With rVV10, we obtain for a two-dimensional (2D) nanosheet of VPt₂SSe₅ (No. 8) (1 layer) a cleaving energy of 0.47 J m⁻².